Simulation summary

With DFT (PBEsol), we obtain for the HgZnSe<sub>2</sub> (11-20) surface (P3m1, No. 156) (8.3 Å thick film) an ionisation energy of 5.6 eV.